α-cristobalite SiO2(101) surface with 4.9 single silanol groups per nm², band of the Si-O stretch of OH bonded to Hf and Si (one mode per cell) at the reacting site before the step O-HfI3* + NH3 → O-HfI2(NH2)* + HI (earlier: HfI4 binds at O-H and loses I as HI), 1.6 nm² surface cell
functional: r2SCAN+rVV10
remark: such values missed their lab check in r2SCAN+rVV10; less sure, as it couples to atoms that were held
harmonic wavenumber: 817 cm-1
harmonic wavenumber with D in place of H: 803 cm-1